DFT results

tetragonal SnAlAgTe<sub>4</sub> (I-4)
functional: r²SCAN
ordinary refractive index: 3.089
n<sub>c</sub>: 3.129

monoclinic C<sub>12</sub>H<sub>6</sub>N<sub>4</sub>O<sub>2</sub>Zn (Pc)
functional: r²SCAN
RI for light linearly polarised in the direction θ = 41° (from z), φ = 0° (from x): 1.505
RI for light linearly polarised in the direction θ = 49° (from z), φ = 180° (from x): 1.842
refractive index for light polarized along the b axis: 2.073